Calculated properties

PBE predicts that the (100) surface of InB2Sb3 in Imm2 (3.9 Å film) has an E_surf of 0.4 J m⁻².

PBEsol gives a (010) slab of Y3LaO6 in Cm (film 7.3 angstroms in thickness) an E_surf of 1.2 J m⁻².